Computed values

Compound; Space group; System; Theory; Remark; Result
isolated Mo adatom on F-covered Si(111) (F bound 1:1 to the top-layer Si atoms); -; -; r2SCAN+rVV10; "the adatom is metastable, as it's lower once it enters or rearranges the surface; functionals disagree on its spin; an idealized termination"; "shortest distance to an Si atom at the most stable adsorption site 2.31 Å; height above the topmost atom of the clean surface at the most stable adsorption site -1.17 Å; absolute Hirshfeld spin moment of the adatom at its most stable site 1.52 μ_B"
fcc rhodium (100) surface beneath a thin melt-quenched layer of SiO2; -; layer coverage 39 nm⁻², mean over 2 configurations, surface supercell area 116 Å²; PBEsol + Boltzmann transport; "the same calculation in r2SCAN missed its lab check; a learned potential made the layer"; "1 − p, with p the Fuchs specularity parameter (0 for specular reflection) 0.828; slope of film resistivity versus inverse thickness per surface, thick-film limit 5.55 μΩ cm nm"
gas-phase reaction ZrCl2(NH2)2 → ZrCl2(NH2) + NH2; -; -; a collision-limit estimate on PBE0-D3(BJ); not checked against measurements; "upper-bound log10 k(p→∞) at 200 °C, with k in s⁻¹ -26.6; upper-bound log10 k(p→∞) at 300 °C, with k in s⁻¹ -18.9; upper-bound log10 k(p→∞) at 400 °C, with k in s⁻¹ -13.5"
zinc-blende Ge0.5Si0.5; -; substitutional platinum impurity at the germanium site (PtGe); r2SCAN with HSE06 band edges; -; upper limit of the stable charge-state range 1 e
Ta(NH)Br5* → Ta(HBr)NBr4* on the N-terminated ε-TaN(10-11) surface; -; -; optB88-vdW//rev-vdW-DF2; this method puts whole depositions too far uphill; energy change of the surface reaction, each species adsorbed on its own 1.03 eV
ZnO (P63mc) with Ga on 1.39% of the Zn sites (5.9×10²⁰ cm⁻³); -; periodic array of neutral dopants, at the undoped r2SCAN lattice, no spin-orbit coupling; DFT (r2SCAN); not checked against measurements; root-mean-square matrix element for electron scattering by dopants, multiplied by the cell volume, at wavevector transfer 0.40 Å⁻¹ and 0.54 eV from the band edge 71 eV Å³
otherwise clean GaN(10-10); -; reaction CH3* + H* → CH4(g) (recombinative desorption) at two bonded surface atoms (Al-CH3 and N-H), 1.32 nm² cell; transition-state theory on r2SCAN+rVV10; this method missed its lab check on barriers; "log k (base 10, s⁻¹), 700 °C 3.7; log k (base 10, s⁻¹), 900 °C 5.3; log k (base 10, s⁻¹), 1100 °C 6.4"
gas-phase reaction WO → W + O; -; -; a collision-limit estimate on ωB97M-V//PBE0-D3(BJ); "not checked against measurements; spin-orbit coupling is treated only roughly; a ground state's spin is unsure"; "upper-bound log10 k(p→∞) at 200 °C, with k in s⁻¹ -60.2; upper-bound log10 k(p→∞) at 300 °C, with k in s⁻¹ -46.8; upper-bound log10 k(p→∞) at 400 °C, with k in s⁻¹ -37.5"
Al7BN8; Cm; substitutional yttrium impurity at the boron site (YB), ordered phase of the alloy, optimal growth conditions for incorporation, chemical potentials of -1.6 eV (Y) and -0.43 eV (B) relative to their elemental references; r2SCAN with HSE06 band edges; "the host itself is unstable; the chemical potentials are unsure; not converged with the cell's size; not checked against measurements"; "E_f(q = 0, E_F = E_VBM) -1.03 eV; midgap formation energy -1.03 eV"
a-InGaZnO4 model prepared by cooling at 3 K/ps; -; "In atom (neighbours O at 2.13, 2.16, 2.18, 2.18 and 2.22 Å; nearest metal Ga at 3.10 Å; 2.36 Å from the defect) at an O vacancy (charge +1; the missing O was bonded to 3 In; nearest metals In at 1.8 Å, In at 2.3 Å, In at 2.4 Å, Ga at 2.9 Å and Ga at 3.5 Å)"; LAK on r2SCAN geometries; "a learned potential made the glass; it may ionize in a larger cell; this form is never the stable one in HSE06"; "l = 0 component of the spin population in the atom's PAW augmentation sphere 0.006 electrons; p component of the local spin magnetization in the PAW sphere 0.003 electrons; d-projected spin population within the atomic PAW sphere 0.002 electrons"
ligand redistribution In(CH3)3(g) + SiCl4(g) → In(CH3)2Cl(g) + SiCl3CH3(g); -; -; ωB97M-V//ωB97X-D3(BJ); -; "Eckart tunneling correction factor for the highest transition state at 100 °C 1; Eckart tunneling correction factor for the highest transition state at 200 °C 1; Eckart tunneling correction factor for the highest transition state at 300 °C 1; Eckart tunneling correction factor for the highest transition state at 400 °C 1"
bilayer of H-WSTe (Te-W-S from the bottom) on WSe2 in AbA BcB stacking; -; anion positions in capital letters, lowest plane first, strained to remove the lattice mismatch; r2SCAN+rVV10; not checked against measurements; "interlayer spacing d (between the facing atomic planes) 3.523 Å; potential step (top vacuum minus bottom vacuum) -1412.4 mV; interlayer shear frequency ω_S in the rigid-layer model 12.1 cm⁻¹; wavenumber of the rigid-layer breathing mode 23.9 cm⁻¹; interlayer electron transfer (bottom to top) -2.31 ×10¹² cm⁻²"
180° domain wall on (010) in polar orthorhombic (Pca21) HfO2; -; Pbca-like wall (tetragonal pattern reversed, polar layers in register), -1% biaxial strain across the polar axis; DFT-PBEsol; "not checked against measurements; a lower form on the path isn't counted"; "E_DW -49.7 mJ/m²; collective domain-wall motion barrier (one step, O crossing the cation plane) 222.7 mJ/m²"
Re; P63/mmc; (0001) I1 intrinsic stacking fault, 3% out-of-plane compression, with work against the resulting constant stress counted in the energy; DFT (r2SCAN); not checked against measurements; planar fault energy 45.1 mJ/m²
RuScP; P-62m; cell and coordinates from the r²SCAN meta-GGA; r2SCAN+SOC; -; Fermi velocity averaged over the Fermi surface 5.86 ×10⁵ m/s
a-InZnO (In:Zn = 1:1); -; O atom (bonded to 3 In and 1 Zn at 2.02 to 2.31 Å), quenched structure 2, no defects; LAK on r2SCAN geometries; "such values missed their lab check; a learned potential made the glass"; ¹⁷O quadrupolar coupling constant C_Q -1.88 MHz
initially bare Ni(110), after adsorbing 8.8 H per nm²; -; removal of one surface atom as Ni(g), 0.68 nm² cell; rev-vdW-DF2//r2SCAN+rVV10; "not checked against measurements; an upper bound; its electronic state is in doubt"; ΔE_removal at the most favorable site found, with any ligands drawn from the surface 5.15 eV
Σ3 (11-1)/(-1-15)[1-10] asymmetric tilt grain boundary in rock-salt TiN; -; -; DFT (r2SCAN); a lower structure may exist; "smallest distance between two N atoms 2.85 Å; nearest-neighbor N-Ti distance (shortest) 1.96 Å; smallest distance between two Ti atoms 2.85 Å"
model SiOCH: methylated a-SiO2, 2.8 Si-CH3 nm⁻², 1.4 OH nm⁻²; -; reaction O-H* + SiMe3(NEt2) → O-SiMe3* + HNEt2 (SiMe3(NEt2) = (diethylamino)trimethylsilane), 1.45 nm² surface unit cell, gas-phase pressure of 10 Pa; transition-state theory on ωB97M-V//r2SCAN+rVV10; "r2SCAN+rVV10 missed its lab check on sticking probabilities; one patch of a glass that a learned potential made; the slab may have a lower form"; "Arrhenius E_a of the reaction from the adsorbed state at 250 °C 0.50 eV; log10 k_fwd (k_fwd in s⁻¹, adsorbed reactant) at 250 °C 6.8; log10 of the rate constant of the reverse reaction in s⁻¹ at 250 °C -0.1; log10 of the reactive uptake coefficient at 250 °C -4.5"
4H-SiC; -; substitutional platinum impurity at the silicon site (PtSi), ground-state structure at each charge state q; DFT (r2SCAN); not checked against measurements; "trace of the relaxation volume tensor for q = -1, E_F at the VBM 7.9 Å³; charge-state -1 relaxation volume, Fermi level pinned to the conduction band edge 7.5 Å³; dΔE_f/dε for (001) in-plane biaxial strain (positive in tension), q = -1, ε_F = 0 at the VBM -161 meV/%; rate of change of formation energy with axial tensile strain, stress applied along [100] only, charge -1, electron chemical potential at the valence band maximum -65 meV/%"
dissociative (e,2e) reaction of gas-phase MoO(NH2) leading to neutral Mo(NH2) and the O⁺ ion; -; -; ωB97M-V//ωB97X-D3(BJ); "not checked against measurements; a structure keeps a stray imaginary mode"; thermodynamic energy threshold E_thr at 0 K 20.21 eV
N vacancy in a stack of monoclinic HfO2(001) sandwiched between TiN(111) electrodes; -; at a depth of 3.5 Å into the electrode from interface 1, bonded to 6 Ti, 6.3×10¹³ cm⁻²; DFT-PBEsol; "one site in one model; the oxide holds a little charge at the Fermi level; only its sign was checked against measurements"; shift in electron barrier height (positive if the EWF increases) 0.01 eV
β-Si3N4; P63/m; substitutional tantalum impurity at the silicon site (TaSi), net magnetization 0 μB (q = -1), 1 μB (q = -2); hybrid DFT (HSE06); the spin is unsure; "mass-weighted lattice relaxation ΔQ between the -1 and -2 charge states 1.88 amu^½ Å; largest atom displacement on changing charge state, -1/-2 0.19 Å"
bare Cu(111); -; "reaction C5H4N* + H2O → pyridine + OH* at a full inhibitor layer of pyridine (bound by pyridine → C5H4N* + ½ H2; 4.7 per nm²), 1.48 nm² cell"; rev-vdW-DF2//r2SCAN+rVV10; r2SCAN+rVV10 missed its lab check on layers' densities and losses; "E(adsorbed products) − E(separated reactants) -0.39 eV; overall energy change of reaction from isolated reactants to isolated products 0.15 eV; gaseous product desorption energy 0.54 eV"
SiCO glass without hydrogen (carbon content 9 at.%, represented by Si42C10O64); -; reaction Si-O + NH3 → Si-NH2 + H-O of one molecule with one Si-O bond, single reaction site picked for a low TS: breaking bond 1.67 Å, first shell of attacked Si 4 O, first shell of leaving O 2 Si, angle at leaving atom 158°; PBE0-D3(BJ) on r2SCAN+rVV10 geometries; the glass is a bond-switching model; "calculated HOMO–LUMO gap at Γ of the initial molecule-free cell 6.71 eV; calculated reactant-state energy gap of the cell at the Gamma point (molecule alongside) 6.70 eV; calculated E_LUMO − E_HOMO at Γ for the TS cell 6.37 eV; calculated Γ-point band gap of the product supercell 6.75 eV"
Cp adsorbed on Ni/Si-terminated NiSi(111) precovered with 13.0 Si per nm²; -; slab area 1.16 × 10⁻¹⁴ cm² per cell; rev-vdW-DF2; this method missed its lab check on clean surfaces; "formation energy with CH4(g) and H2(g) as reference states 5.21 eV; adsorption energy relative to that on the clean surface (positive = destabilized) 0.93 eV"
gas-phase dissociative ionization e⁻ + CoCl2(py) → CoCl(py) + Cl⁺ + 2 e⁻; -; py: pyridine; B2GP-PLYP-D3(BJ)//ωB97X-D3(BJ); "not checked against measurements; spin-contaminated"; thermodynamic energy threshold E_thr at 0 K 16.42 eV
CCC* + C* formation from the star isomer of C4* on the (10-15) surface of ruthenium; -; star-C4: three bare carbon atoms around a fourth; harmonic transition-state theory on optB88-vdW//rev-vdW-DF2; the same calculation in rev-vdW-DF2 missed its lab check on barriers; "log10(k_1/s⁻¹), forward step, T = 200 °C 8.6; log10(k_1/s⁻¹), forward step, T = 300 °C 9.5; log10(k_1/s⁻¹), forward step, T = 400 °C 10.0; base-10 logarithm of the per-site reverse rate constant in s⁻¹ at 300 °C and unit coverages -1.1"
a-InZnO (In:Zn = 1:2); -; "O atom (bonded to 1 In and 3 Zn; 3.18 Å from the defect) at an O vacancy (charge 0; the missing O was bonded to 2 In and 2 Zn; nearest metals Zn at 1.7 Å, In at 1.8 Å, In at 2.1 Å, Zn at 2.9 Å and Zn at 3.5 Å)"; LAK on r2SCAN geometries; "such values missed their lab check; a learned potential made the glass; it may ionize in a larger cell"; ¹⁷O quadrupolar coupling constant C_Q 2.56 MHz
Ir(111)-supported Co4 cluster; -; most stable configuration found, no reaction with the surface; r2SCAN+rVV10; this method missed its lab check; "E_b = [n E_adatom/slab − E_cluster/slab − (n − 1) E_slab]/n 0.25 eV; detachment energy of one atom to an isolated adatom 0.33 eV; mean adsorption energy per atom relative to free atoms (positive = exothermic) 4.33 eV; energy cost of dividing into two surface-bound clusters with 2 and 2 atoms 0.84 eV"
Ga dangling bond (back-bonds to two As and one O) near Al2O3 on In0.5Ga0.5As(001) with a cation-terminated surface; -; 0.5 Å into the In0.5Ga0.5As from interface 2, the lower cation-terminated (001) face of In0.5Ga0.5As against Al2O3, total charge 0, reaction: Ga-H + H′2 → Ga-H′ + HH′; r2SCAN+rVV10; "one path at one site in one model; not checked against measurements"; "E(TS) w.r.t. isolated passivated site (q = 0) + gas-phase H2 0.79 eV; final-state energy relative to the isolated neutral passivated site and gas-phase H2 0.07 eV"
Ni2Si; Pnma; randomly located nickel vacancy defects (V_Ni), 9% of Ni sites, equivalent to 6.2 per 100 total lattice sites; DFT-PBEsol; -; "typical Si–Si nearest-neighbor distance 3.04 Å; typical distance d(Si–Ni) to the closest Ni atom 2.27 Å; typical Ni–Ni nearest-neighbor distance 2.50 Å"